DFT results

We ran r2SCAN+rVV10 on tetragonal EuRuB (space group P4/nmm) and found that its density of states at the Fermi level is 0.65 per eV per atom.

When tetragonal Ti₄PdZn₅ (space group P4/mmm) is calculated with DFT (r2SCAN), the density of states at the Fermi level is 0.39 per eV per atom.

When Mg2Pd3Si (space group Cmmm) is calculated with DFT (r2SCAN), the density of states at the Fermi level is 0.34 per eV per atom.

When tetragonal La₃AuIn₂ (space group P4/mmm) is calculated with DFT (r2SCAN), the density of states at the Fermi level is 0.77 per eV per atom.

We ran r2SCAN+U on tetragonal Sr₂FeAlO₆ (space group P4/mmm) and found that its density of states at the Fermi level is 0.27 per eV per atom.

We ran DFT (r2SCAN) on hexagonal Ho₇Rh₃ (space group P6₃mc) and found that its density of states at the Fermi level is 0.55 per eV per atom.

We ran DFT (r2SCAN) on monoclinic Pd₈InP₂ (space group C2/m) and found that its density of states at the Fermi level is 0.33 per eV per atom.

When orthorhombic Sc₂Pd₃Si₂ (space group Pbam) is calculated with DFT (r2SCAN), the density of states at the Fermi level is 0.30 per eV per atom.